Computed values

With r²SCAN+rVV10, we obtain for GeI<sub>2</sub>Y<sub>2</sub> in P-3m1 a net magnetic moment μ of 0.00 μB/atom.
Calculations on AlGeSc in Cmcm with r2SCAN meta-GGA yield a mass per unit volume of 4.48 g/cc, an energy relative to the most stable decomposition products of -23 meV/atom, a cohesion energy of 4.47 eV/atom and an electronic DOS g(E<sub>F</sub>) of 0.31 per eV per atom.
In experiments on CaO5Si2 (C2/c), the bulk modulus is 178.2 GPa (titanite A2/a, isothermal, A2/a phase stable above about 0.2 GPa, K' fixed at 4, high-pressure X-ray diffraction). Calculations on titanite-type CaO<sub>5</sub>Si<sub>2</sub> in C2/c with r2SCAN meta-GGA yield a bulk modulus B of 181 GPa.
As measured, NiTiO3 (R-3) has a density of 5.097 g/cm³. Calculations on NiTiO<sub>3</sub> (nickel titanium trioxide) in R3c with r²SCAN+rVV10 yield a mass per unit volume of 5.18 g/cc and a cohesion energy of 6.20 eV/atom.